DFT results

Task: estimate the GGA-PBEsol result for a W dopant on a Sb site (WSb) in TaSbO5 in Pm (1 out of 4) (remark: doubtful: it includes the strain energy of another functional's geometry).
Answer: substitutional energy -3.22 eV

Q: What does PBE+D4 give for the (110) surface of B2 KCl in Pm-3m (13.6 Å film) (remark: doubtful: it includes the strain energy of another functional's geometry)?
A: The surface energy is 0.25 J m-2.
Experimentally, KCl (Fm-3m) has a mean surface energy of 0.11 J/m² (298 K).

Q: What does GGA-PBE give for HfNbC2 (hafnium niobium carbide) in P4/mmm?
A: The near-Fermi-level density of states (DOS, window half-width ≈ 0.2 eV) is 0.303 states/eV per atom and the mean Fermi velocity ⟨vF⟩ is 7.007 10⁵ m/s.

Task: estimate the GGA-PBE result for intermetallic NbLi in Pm-3m.
Answer: calculated band gap Eg 0.00 eV

Q: What does MS2 give for an In dopant on a Cd site (InCd) in MgCdS2 (magnesium cadmium sulfide) in R-3m (1 out of 7)?
A: The calculated widest DOS gap near the Fermi level EF is 1.548 eV and the calculated HOMO-LUMO gap is 0.000 eV.

Task: estimate the GGA-PBEsol result for V2MoRu in Fm-3m (remark: doubtful).
Answer: mean Fermi velocity ⟨vF⟩ 3.110 10⁵ m/s

Q: What does optB86b-vdW give for PbCdSSe in R3m (remark: doubtful: it includes the strain energy of another functional's geometry)?
A: The E_form is -0.59 eV per atom.

Q: What does GGA-PBE give for intermetallic NbMo2(10-10) in P-3m1 (slab thickness = 5.3 Å) (remark: doubtful: the cells may differ in a second way, such as a distortion that only some of them made, so their differences needn't come from the stated change)?
A: The near-Fermi-level density of states (DOS, window half-width ≈ 0.2 eV) is 1.133 states/eV per atom.

Q: What does HSE06@PBE give for the (010) surface of monoclinic HfO2 in P21/c (7.7 Å film)?
A: The ionization energy is 4.94 eV.

Task: estimate the non-SCC DFTB (tight binding) result for beta-silicon nitride(0001) in P63/m (slab thickness = 7.2 Å).
Answer: surface energy 1.63 J m-2
When Si3N4 (phase not stated) is measured, the mean surface energy is 1.8 J/m² (powder, clean, not oxidised).

Q: What does PBE+D3(BJ) give for Mg2Br3Cl in Cm?
A: The mass density is 3.534 g cm⁻³, the avg. NN distance rNN is 2.594 Å, the unit-cell parameter a is 13.99 Å, the length of lattice vector b is 3.768 Å, the unit-cell parameter c is 6.516 Å and the β (conventional cell) is 117.7 degrees.

Q: What does PBEsol+D3(BJ) give for intermetallic LiZn3(0001) in P63/mmc (slab thickness = 6.4 Å) (remark: doubtful: it includes the strain energy of another functional's geometry)?
A: The surface energy is 1.50 J m-2.

Q: What does HSE06@PBE give for the (001) surface of NaMgF3 in Pnma (8.0 Å film)?
A: The electron affinity χ is 1.80 eV.

Q: What does r²SCAN give for C substituting for P (site 1 of 2) in a sheet of Ge4P2BrCl (12.5% C) (remark: doubtful: the moment doesn't fit the electron count, so bands are partly filled on this k-mesh)?
A: The total magnetic moment per cell is 0.556 Bohr magnetons and the largest on-site spin moment is 0.054 Bohr magnetons.

Task: estimate the GGA-PBEsol result for VTaC2 in P-6.
Answer: unit-cell parameter a 4.988 Å, unit-cell parameter c 5.828 Å, mass density 10.15 g cm⁻³, avg. NN distance rNN 2.059 Å and V–neighbour distance averaged over the 6 closest atoms 2.057 Å

Q: What does r²SCAN give for intermetallic TiNbRu2 in Fm-3m?
A: The near-Fermi-level density of states (DOS, window half-width ≈ 0.2 eV) is 0.972 states/eV per atom and the mean Fermi velocity ⟨vF⟩ is 3.159 10⁵ m/s.